DFT results

Q: What does r2SCAN+rVV10 shifted to the HSE06 gap give for Sr2Sb2S5 in P2_1/c, no. 14?
A: The refractive index at 589 nm (along b) is 2.62, the refractive index at 589 nm (at 39° from a) is 2.66 and the refractive index at 589 nm (at 19° from c) is 2.86.